a-InGaZnO (In:Ga:Zn = 3:2:1), O atom (bonded to 1 In and 2 Ga; 3.62 Å from the defect) at an O vacancy holding two H (charge 0; as two H on metals; the missing O was bonded to 2 In and 1 Zn; nearest metals In at 2.0 Å, Zn at 2.3 Å, In at 2.4 Å, Ga at 2.8 Å and Ga at 3.4 Å)
functional: r2SCAN meta-GGA
remark: such values missed their lab check; a learned potential made the glass
C_Q(¹⁷O): 5.54 MHz
η (EFG): 0.17

amorphous gallium-zinc oxide (1:1 Ga:Zn), O atom (bonded to 2 Ga and 1 Zn; 3.86 Å from the defect) at interstitial H (charge +1; as a hydroxyl; nearest metals Ga at 2.3 Å, Zn at 2.3 Å, Ga at 2.4 Å, Ga at 2.6 Å and Zn at 2.8 Å)
functional: HSE06 on r²SCAN geometries
remark: such values missed their lab check; a learned potential made the glass
C_Q(¹⁷O): 6.47 MHz

amorphous indium-zinc oxide (1:3 In:Zn), O atom (bonded to 3 Zn at 1.89 to 1.93 Å), defect-free, quenched sample 3
functional: r²SCAN with semicore states
remark: such values missed their lab check; a learned potential made the glass
C_Q(¹⁷O): 3.76 MHz

a-InGaZnO4, O atom (bonded to 1 In, 1 Ga and 2 Zn; 3.89 Å from the defect) at interstitial H (charge -1; as a hydroxyl; nearest metals Ga at 2.5 Å, Ga at 2.7 Å, In at 2.8 Å, Ga at 3.2 Å and Zn at 3.2 Å)
functional: r2SCAN meta-GGA
remark: such values missed their lab check; a learned potential made the glass; it may ionize in a larger cell; metals trap two of the electrons, and in HSE06 such forms are almost never as stable as charge +1; includes a lasting rearrangement of the glass
C_Q(¹⁷O): 3.26 MHz
η (EFG): 0.84

amorphous indium-zinc oxide (1:1 In:Zn), O atom (bonded to 4 Zn; 3.67 Å from the defect) at an O vacancy (charge +2; the missing O was bonded to 3 In and 1 Zn; nearest metals Zn at 2.1 Å, In at 2.4 Å, In at 2.6 Å, In at 2.7 Å and Zn at 2.8 Å)
functional: HSE06 on r²SCAN geometries
remark: such values missed their lab check; a learned potential made the glass; the sign means little, as η is near 1
C_Q(¹⁷O): 2.39 MHz

a-InGaZnO (In:Ga:Zn = 4:1:1), O atom (bonded to 4 In; to 3 In without the defect; 3.07 Å from the defect) at an O vacancy holding two H (charge 0; as two H on metals; the missing O was bonded to 2 In, 1 Ga and 1 Zn; nearest metals Ga at 2.0 Å, In at 2.4 Å, Zn at 2.4 Å, In at 2.5 Å and In at 3.2 Å)
functional: LAK on r²SCAN geometries
remark: such values missed their lab check; a learned potential made the glass
C_Q(¹⁷O): 4.93 MHz

a-In2O3, O atom (bonded to 4 In; 3.48 Å from the defect) at interstitial H (charge +1; as a hydroxyl; nearest metals In at 2.5 Å, In at 2.6 Å, In at 2.7 Å, In at 2.7 Å and In at 2.7 Å)
functional: r2SCAN meta-GGA
remark: such values missed their lab check; a learned potential made the glass
C_Q(¹⁷O): -2.38 MHz
η (EFG): 0.86

amorphous indium-zinc oxide (2:1 In:Zn), O atom (bonded to 3 In and 1 Zn at 2.01 to 2.50 Å), defect-free, quenched sample 1
functional: HSE06 on r²SCAN geometries
remark: such values missed their lab check; a learned potential made the glass
C_Q(¹⁷O): 2.94 MHz

a-InGaZnO (In:Ga:Zn = 2:1:1), O atom (bonded to 2 In, 1 Ga and 1 Zn at 1.91 to 2.24 Å), defect-free, quenched sample 1
functional: LAK on r²SCAN geometries
remark: such values missed their lab check; a learned potential made the glass
C_Q(¹⁷O): 1.61 MHz

a-InGaZnO (In:Ga:Zn = 1:1:4), O atom (bonded to 1 In and 3 Zn; to 3 Zn without the defect; 2.53 Å from the defect) at interstitial H (charge -1; as H on metal; nearest metals Zn at 1.6 Å, Zn at 1.9 Å, Zn at 2.6 Å, Zn at 2.8 Å and Zn at 2.9 Å)
functional: LAK on r²SCAN geometries
remark: such values missed their lab check; a learned potential made the glass; usually not the lowest form at this charge; includes a lasting rearrangement of the glass
C_Q(¹⁷O): -2.89 MHz

amorphous indium-gallium oxide (1:5 In:Ga), O atom (bonded to 3 Ga at 1.89 to 1.91 Å) (the higher in coupling of 2 such), defect-free, quenched sample 1
functional: LAK on r²SCAN geometries
remark: such values missed their lab check; a learned potential made the glass
C_Q(¹⁷O): 5.58 MHz

amorphous indium-gallium oxide (2:1 In:Ga), O atom (bonded to 2 In and 1 Ga; 3.73 Å from the defect) at interstitial H (charge -1; as a hydroxyl; nearest metals Ga at 2.4 Å, In at 2.4 Å, Ga at 2.4 Å, In at 2.7 Å and Ga at 2.7 Å)
functional: HSE06 on r²SCAN geometries
remark: such values missed their lab check; a learned potential made the glass; the structure isn't a minimum in HSE06; metals trap two of the electrons, and in HSE06 such forms are almost never as stable as charge +1
C_Q(¹⁷O): 6.01 MHz

amorphous In-Ga-Zn oxide (In:Ga:Zn = 4:2:3), O atom (neighbours Zn at 2.09 Å (which has 4 O), In at 2.16 Å (5 O), In at 2.17 Å (6 O), In at 2.22 Å (5 O); 2.58 Å from the defect) at an O vacancy holding one H (charge +1; as H on metal; the missing O was bonded to 3 In and 1 Zn; nearest metals In at 2.1 Å, In at 2.3 Å, Zn at 2.4 Å, In at 2.7 Å and Zn at 3.1 Å)
functional: LAK on r²SCAN geometries
remark: such values missed their lab check; a learned potential made the glass
C_Q(¹⁷O): -2.22 MHz
η (EFG): 0.78

a-InGaZnO (In:Ga:Zn = 1:4:1), O atom (bonded to 2 Ga and 1 Zn; 3.02 Å from the defect) at an O vacancy holding one H (charge +1; as H on metal; the missing O was bonded to 3 Ga; nearest metals Ga at 1.8 Å, Ga at 2.3 Å, Ga at 2.8 Å, Ga at 3.0 Å and Ga at 3.1 Å)
functional: LAK on r²SCAN geometries
remark: such values missed their lab check; a learned potential made the glass
C_Q(¹⁷O): 4.79 MHz

amorphous indium-gallium oxide (1:2 In:Ga), O atom (bonded to 3 Ga; to 1 In and 2 Ga without the defect; 2.89 Å from the defect) at an O vacancy (charge 0; the missing O was bonded to 1 In and 2 Ga; nearest metals Ga at 1.4 Å, Ga at 2.0 Å, In at 2.1 Å, Ga at 3.4 Å and Ga at 3.4 Å)
functional: LAK on r²SCAN geometries
remark: such values missed their lab check; a learned potential made the glass
C_Q(¹⁷O): 6.01 MHz

amorphous indium-gallium oxide (3:1 In:Ga), O atom (neighbours Ga at 1.83 Å (which has 4 O), In at 2.12 Å (5 O), In at 2.14 Å (6 O); 3.62 Å from the defect) at an O vacancy (charge 0; the missing O was bonded to 2 In and 1 Ga; nearest metals Ga at 1.6 Å, In at 2.0 Å, In at 2.6 Å, In at 2.9 Å and In at 3.7 Å)
functional: r2SCAN meta-GGA
remark: such values missed their lab check; a learned potential made the glass
C_Q(¹⁷O): 5.57 MHz
η (EFG): 0.31

amorphous In-Ga-Zn oxide (In:Ga:Zn = 2:2:1), O atom (bonded to 3 In; 3.00 Å from the defect) (the higher in coupling of 2 such) at interstitial H (charge -1; as H on metal; nearest metals In at 1.8 Å, Ga at 2.7 Å, In at 2.9 Å, Ga at 3.3 Å and Ga at 3.7 Å)
functional: LAK on r²SCAN geometries
remark: such values missed their lab check; a learned potential made the glass; usually not the lowest form at this charge; includes a lasting rearrangement of the glass
C_Q(¹⁷O): 5.34 MHz

a-InGaZnO (In:Ga:Zn = 5:1:6), O atom (bonded to 2 In and 1 Zn; to 3 In and 1 Zn without the defect; 2.80 Å from the defect) at an O vacancy holding two H (charge 0; as two H on metals; the missing O was bonded to 1 In, 1 Ga and 1 Zn; nearest metals Zn at 1.9 Å, Ga at 1.9 Å, In at 2.3 Å, Zn at 3.4 Å and Zn at 3.5 Å)
functional: LAK on r²SCAN geometries
remark: such values missed their lab check; a learned potential made the glass
C_Q(¹⁷O): 3.42 MHz

amorphous Ga-Zn oxide (Ga:Zn = 5:1), O atom (bonded to 2 Ga and 2 Zn; 2.45 Å from the defect) at an O vacancy (charge +2; the missing O was bonded to 4 Ga; nearest metals Ga at 1.9 Å, Ga at 2.1 Å, Ga at 2.2 Å, Ga at 2.4 Å and Ga at 3.6 Å)
functional: LAK on r²SCAN geometries
remark: such values missed their lab check; a learned potential made the glass
C_Q(¹⁷O): 3.63 MHz

amorphous In-Ga-Zn oxide (In:Ga:Zn = 5:1:3), O atom (bonded to 3 In; 3.66 Å from the defect) at an O vacancy holding one H (charge -1; as H on metal; the missing O was bonded to 3 In and 1 Zn; nearest metals In at 1.9 Å, Zn at 2.3 Å, In at 2.3 Å, In at 2.5 Å and In at 3.7 Å)
functional: HSE06 on r²SCAN geometries
remark: such values missed their lab check; a learned potential made the glass; it may ionize in a larger cell; metals trap two of the electrons, and in HSE06 such forms are almost never as stable as charge +1
C_Q(¹⁷O): 6.32 MHz

amorphous In-Ga-Zn oxide (In:Ga:Zn = 1:3:2), O atom (bonded to 2 In and 1 Ga at 1.90 to 2.14 Å), defect-free, quenched sample 2
functional: HSE06 on r²SCAN geometries
remark: such values missed their lab check; a learned potential made the glass
C_Q(¹⁷O): 6.10 MHz

amorphous In-Ga-Zn oxide (In:Ga:Zn = 2:1:2), O atom (of a hydroxyl; neighbours Zn at 1.94 Å (which has 4 O), Ga at 2.14 Å (5 O), In at 2.25 Å (4 O); H at 1.001 Å; 1.0 Å from the defect) at interstitial H (charge -1; as a hydroxyl; nearest metals Zn at 2.4 Å, Ga at 2.5 Å, Ga at 2.6 Å, In at 2.8 Å and Ga at 2.8 Å)
functional: r2SCAN meta-GGA
remark: such values missed their lab check; a learned potential made the glass; the structure isn't a minimum in HSE06; it may ionize in a larger cell; metals trap two of the electrons, and in HSE06 such forms are almost never as stable as charge +1; includes a lasting rearrangement of the glass
C_Q(¹⁷O): -3.75 MHz
η (EFG): 0.34

amorphous indium-gallium oxide (1:1 In:Ga), O atom (bonded to 1 In and 2 Ga at 1.82 to 2.12 Å), defect-free, quenched sample 4
functional: r2SCAN meta-GGA
remark: such values missed their lab check; a learned potential made the glass
C_Q(¹⁷O): 5.08 MHz
η (EFG): 0.39

a-InGaZnO (In:Ga:Zn = 3:1:2), O atom (bonded to 2 In, 1 Ga and 1 Zn at 1.88 to 2.31 Å), defect-free, quenched sample 3
functional: r²SCAN with semicore states
remark: such values missed their lab check; a learned potential made the glass
C_Q(¹⁷O): 3.07 MHz

amorphous indium-zinc oxide (1:5 In:Zn), O atom (bonded to 3 Zn; to 4 Zn without the defect; 2.55 Å from the defect) at an O vacancy holding one H (charge +1; as H on metal; the missing O was bonded to 1 In and 4 Zn; nearest metals Zn at 1.8 Å, Zn at 2.2 Å, In at 2.2 Å, Zn at 2.6 Å and Zn at 2.7 Å)
functional: HSE06 on r²SCAN geometries
remark: such values missed their lab check; a learned potential made the glass
C_Q(¹⁷O): 3.35 MHz

a-Ga2O3, O atom (bonded to 3 Ga at 1.83 to 1.98 Å) (the higher in coupling of 2 such), defect-free, quenched sample 1
functional: HSE06 on r²SCAN geometries
remark: such values missed their lab check; a learned potential made the glass
C_Q(¹⁷O): 6.14 MHz

amorphous In-Ga-Zn oxide (In:Ga:Zn = 1:1:2), O atom (bonded to 1 In, 1 Ga and 2 Zn at 1.84 to 2.32 Å), defect-free, quenched sample 6
functional: HSE06 on r²SCAN geometries
remark: such values missed their lab check; a learned potential made the glass
C_Q(¹⁷O): 1.99 MHz

a-InGaZnO (In:Ga:Zn = 10:1:1), O atom (bonded to 4 In; 2.92 Å from the defect) at interstitial H (charge -1; as a hydroxyl; nearest metals In at 2.6 Å, In at 2.7 Å, In at 2.7 Å, In at 2.8 Å and In at 2.9 Å)
functional: LAK on r²SCAN geometries
remark: such values missed their lab check; a learned potential made the glass; it may ionize in a larger cell; metals trap two of the electrons, and in HSE06 such forms are almost never as stable as charge +1
C_Q(¹⁷O): 1.09 MHz